Calculated properties

PBE0-D3(BJ) gives the gas-phase reaction MoOBr3 → MoOBr2 + Br an interatomic distance from molybdenum to the bromine atom of the leaving ligand in the reactant of 2.392 Å, a total Wiberg-Mayer bond index to the leaving ligand of 0.94, a relaxed force constant (1/compliance constant) of the scissile bond of 227 N/m, an atoms-in-molecules (AIM) charge on the leaving ligand in the reactant of -0.43 e and a De (frozen fragment geometries) of 344 kJ/mol.
PBE0-D3(BJ) gives the gas-phase reaction MoBr4 → MoBr3 + Br an interatomic distance from molybdenum to the bromine atom of the leaving ligand in the reactant of 2.370 Å, a total Wiberg-Mayer bond index to the leaving ligand of 1.05, a relaxed force constant (1/compliance constant) of the scissile bond of 237 N/m, an atoms-in-molecules (AIM) charge on the leaving ligand in the reactant of -0.40 e and a De (frozen fragment geometries) of 319 kJ/mol.